Simulation summary

TiLaCsS₄ (P2₁/m) by r2SCAN+rVV10 => number of electrons in occupied 5p states per Cs atom 6.0, occupied Cs 5p band center relative to the valence band maximum -7.18 eV, number of electrons in occupied 5d states per La atom 1.7, number of electrons in occupied 4f states per La atom 0.2, occupied La 4f band center relative to the valence band maximum -1.13 eV, number of electrons in occupied 3d states per Ti atom 2.7
BaCaVF7 (P21/c) by r2SCAN+U => number of electrons in occupied 5p states per Ba atom 6.0, occupied Ba 5p band center relative to the valence band maximum -11.33 eV, number of electrons in occupied 3d states per V atom 2.9, occupied V 3d band center relative to the valence band maximum -2.37 eV, number of electrons in occupied 2p states per F atom 5.7, occupied F 2p band center relative to the valence band maximum -4.49 eV